Computed values

Task: estimate the WC result for the (110) rock-salt zinc(II) oxide surface (15.1 Å thick film) (remark: doubtful: it includes the strain energy of another functional's geometry).
Answer: surface energy per unit area 1.61 J/m²

Task: estimate the PBE result for Si_As (site 2 of 2) in As3In4Sb (space group Amm2, no. 38) (doped with 8.33% silicon) (remark: doubtful).
Answer: net spin magnetization integrated over the cell 0.006 Bohr magnetons and largest atomic spin magnetic moment 0.000 Bohr magnetons

Task: estimate the PBE+D3(BJ) result for GaIn3SSe3 (space group P3m1, no. 156).
Answer: cell length a 3.924 Å and c 16.45 Å

Task: estimate the LDA result for Co_Ni (7-fold site) in Fe3Ni3Se8 (space group P-1, no. 2) (1/6 substitution) (remark: doubtful).
Answer: net spin magnetization integrated over the cell 3.256 Bohr magnetons

Task: estimate the PBE0 result for Ga_In in InN4Sc3 (space group C2/m, no. 12) (1/4 substitution).
Answer: calculated max. energy gap near E_F 2.443 eV and calculated E_gap (HOMO-LUMO) 2.443 eV

Q: What does HSE06@PBE give for the (11-20) surface of InAlPAs (space group P3m1) (6.1 Å film)?
A: The ionisation energy is 5.74 eV.

Q: What does PBEsol+D3(BJ) give for the (110) surface of AgAlTe2 (silver aluminium telluride) (space group I-42d, no. 122) (11.0 Å thick film) (remark: doubtful: it includes the strain energy of another functional's geometry)?
A: The surface energy per unit area is 0.60 J/m².

Task: estimate the rev-vdW-DF2 result for neutral Te_Mo in 2H-molybdenum(IV) telluride (space group P6_3/mmc, no. 194) (24-atom supercell, Te-rich conditions).
Answer: formation energy 2.46 eV

Q: What does LDA give for neutral V_Zn (site 1 of 2) in CdMgS4Zn2 (space group P3m1, no. 156) (cell size N_atoms = 32) (remark: doubtful: the moment doesn't fit the electron count, so bands are partly filled on this k-mesh)?
A: The net spin magnetization integrated over the cell is 1.529 Bohr magnetons and the largest atomic spin magnetic moment is 0.338 Bohr magnetons.

Q: What does SevenNet-l3i5 (machine-learned potential) give for neutral V_O (site 1 of 4) in CdO6Zn5 (space group Pmm2, no. 25) (24-atom cell, chemical potentials of the pure elements)?
A: The formation energy is 3.44 eV.

Task: estimate the MACE-MPA-0 (machine-learned potential) result for the (010) surface of CoB (cobalt monoboride) (space group Pnma, no. 62) (7.6 Å thick film).
Answer: surface energy per unit area 2.59 J/m²

Q: What does LDA give for Sb2Se3 (antimony(III) selenide) (space group Pnma, no. 62) (remark: doubtful: it includes the strain energy of another functional's geometry)?
A: The enthalpy of formation is -0.21 eV/atom.
When it is measured, the formation enthalpy is -128.7 kJ/mol, or -0.26678 eV/atom (298.15 K).